DFT results

According to r2SCAN meta-GGA, Ag<sub>3</sub>PdSn<sub>4</sub>Sr<sub>2</sub> (space group P-4m2) has a number of electrons in occupied 5p states per Sn atom of 3.2 and a mean energy of the filled tin 5p states measured from the Fermi level of -2.56 eV.